Calculated properties

- Cr-Al compound CrAl₂ (#139): r²SCAN density 4.16 g/cm³, cohesive energy 3.69 eV/atom, states at Fermi level 0.204 per eV per atom
- molybdenum oxide (Mo₈O₂₁) (#5): r2SCAN+U density 4.35 g/cm³, energy above competing phases 68 meV/atom
- KBaNiIrO₆ (#12): r²SCAN density 6.48 g/cm³, cohesive energy 4.73 eV/atom
- SrI2 (Pnma): r²SCAN density 4.30 g/cm³, energy above competing phases -693 meV/atom, cohesive energy 3.39 eV/atom; vs observed: SrI2 (Pbca): density = 4.55 g/cm³, cohesive energy = 3.23 eV per atom (heats of formation)
- cobalt rhodium silicide (Co₂RhSi) (#136): r²SCAN density 8.44 g/cm³, energy above competing phases 212 meV/atom, cohesive energy 5.12 eV/atom, states at Fermi level 0.78 per eV per atom
- cobalt palladium antimonide (CoPd₅Sb₃) (#38): r²SCAN density 10.33 g/cm³, energy above competing phases 98 meV/atom, cohesive energy 3.95 eV/atom, states at Fermi level 0.44 per eV per atom
- copper indium oxide (Cu₃InO₃) (#13): r2SCAN+rVV10 density 6.54 g/cm³, energy above competing phases 72 meV/atom, cohesive energy 4.32 eV/atom, states at Fermi level 0.02 per eV per atom
- barium zinc oxide (Ba₃Zn₂O₅) (#64): r²SCAN density 5.91 g/cm³, energy above competing phases 28 meV/atom, cohesive energy 4.68 eV/atom
- barium strontium iron nitride (Ba₂SrFeN₃) (#11): r²SCAN density 5.09 g/cm³, energy above competing phases 13 meV/atom, cohesive energy 4.31 eV/atom
- Y2CoSe2F4 (P2/m): r2SCAN+rVV10 density 5.48 g/cm³, energy above competing phases 76 meV/atom, cohesive energy 5.60 eV/atom
- hafnium zirconium tin oxide (HfZrSnO₅) (#62): r2SCAN+rVV10 density 7.41 g/cm³, energy above competing phases 73 meV/atom, cohesive energy 6.97 eV/atom
- NiHf2O5 (P-1): r2SCAN+U density 8.84 g/cm³, energy above competing phases 61 meV/atom
- Mn-Fe compound MnFe (#129): r²SCAN density 7.14 g/cm³, energy above competing phases 29 meV/atom, cohesive energy 3.92 eV/atom, states at Fermi level 0.76 per eV per atom
- Ag3ZnO2 (P31m): r²SCAN density 8.22 g/cm³, energy above competing phases 31 meV/atom, cohesive energy 3.23 eV/atom, states at Fermi level 0.12 per eV per atom
- MgB₂C₃ (#15): r²SCAN density 2.39 g/cm³, energy above competing phases 34 meV/atom, cohesive energy 6.31 eV/atom
- BaMnSbSe₄ (#14): r²SCAN density 5.23 g/cm³, energy above competing phases 133 meV/atom, cohesive energy 3.53 eV/atom, states at Fermi level 0.09 per eV per atom
- cesium europium yttrium fluoride (CsEuYF₇) (#8): r2SCAN+rVV10 density 4.71 g/cm³, energy above competing phases 38 meV/atom, cohesive energy 5.38 eV/atom
- silver copper oxide (Ag₄Cu₅O₁₀) (#2): r²SCAN density 6.49 g/cm³, energy above competing phases 44 meV/atom, states at Fermi level 0.39 per eV per atom
- aluminum molybdenum selenide (Al₂MoSe₄) (#2): r2SCAN+rVV10 density 4.63 g/cm³, energy above competing phases 30 meV/atom, cohesive energy 4.32 eV/atom, states at Fermi level 0.09 per eV per atom
- magnesium gallium oxide (Mg₂Ga₂O₃) (#6): r²SCAN density 4.92 g/cm³, energy above competing phases 64 meV/atom, cohesive energy 4.67 eV/atom, states at Fermi level 0.06 per eV per atom
- CsBI₄ (#62): r²SCAN density 4.11 g/cm³, energy above competing phases 36 meV/atom, cohesive energy 2.67 eV/atom
- Sc-Pt-Zn compound Sc₃PtZn₂ (#164): r²SCAN density 7.06 g/cm³, energy above competing phases -4 meV/atom, cohesive energy 4.18 eV/atom, states at Fermi level 0.64 per eV per atom
- Sr3Nb2CS4 (P2/c): r2SCAN+rVV10 density 4.36 g/cm³, energy above competing phases 77 meV/atom, cohesive energy 5.75 eV/atom, states at Fermi level 0.16 per eV per atom
- ZrSiSe₄ (#194): r2SCAN+rVV10 density 4.67 g/cm³, energy above competing phases 187 meV/atom, cohesive energy 4.45 eV/atom
- silver zinc ruthenium oxide (Ag₂ZnRuO₄) (#12): r²SCAN density 7.26 g/cm³, energy above competing phases 7 meV/atom, cohesive energy 4.02 eV/atom
- HoNiPb5 (I4/mcm): r²SCAN density 11.41 g/cm³, energy above competing phases 106 meV/atom, states at Fermi level 0.56 per eV per atom
- lithium aluminum tungsten nitride (LiAlW₂N₄) (#164): r²SCAN density 10.25 g/cm³, energy above competing phases 126 meV/atom, cohesive energy 5.95 eV/atom
- In₂Ge₃Sb₂ (#143): r2SCAN+rVV10 density 5.63 g/cm³, energy above competing phases 107 meV/atom, cohesive energy 3.30 eV/atom, states at Fermi level 0.09 per eV per atom
- Ni₄AlPSe₄ (#160): r2SCAN+rVV10 density 5.81 g/cm³, energy above competing phases 30 meV/atom, cohesive energy 4.32 eV/atom
- niobium chromium carbide (NbCr₂C₂) (#164): r²SCAN density 6.56 g/cm³, cohesive energy 5.98 eV/atom, states at Fermi level 0.308 per eV per atom
- copper gallium oxide (CuGa₂O₄) (#51): r2SCAN+U density 6.16 g/cm³; vs observed: CuGa2O4 (spinel, Fd-3m): density = 6.17 g/cm³ (X-ray density)
- manganese vanadium oxide (MnV₄O₅) (#63): r2SCAN+U density 5.49 g/cm³, energy above competing phases 42 meV/atom